TiPtNiAl3 [Amm2], (010) surface, 5.8 Å film by DFT-PBEsol → work function Φ 4.49 eV
C49-titanium disilicide(001) surface, slab thickness = 8.8 Å by DFT (LDA) → work function Φ 4.71 eV [experiment: TiSi2 (Fddd): work function = 4.1 eV]